First-principles data

- BaSrRhH₅ [Imm2, no. 44]: PBEsol energy of mixing ΔE_mix (reference states: Sr₂RhH₅ and Ba₂RhH₅, both in space group I4mm) 10.17 meV per atom